Computed values

PBEsol run on palladium nickel germanide PdNiGe (P-62m), (10-10) surface plane, slab thickness = 5.4 Å finished: surface energy per unit area = 1.76 J m-2
r²SCAN+rVV10 run on CoNiGe (P-62m), (10-10) surface, 5.7 Å film (remark: doubtful: it includes the strain energy of another functional's geometry) finished: surface energy per unit area = 1.87 J m-2
PET-OMat-S (machine-learned potential) run on intermetallic Ta10Nb3(010) surface (P-1), slab thickness = 10.8 Å finished: surface energy per unit area = 2.52 J m-2
r²SCAN+rVV10 run on lanthanum nickel germanide LaNiGe2 (Cmcm), (001) surface plane, slab thickness = 8.4 Å finished: surface energy per unit area = 1.34 J m-2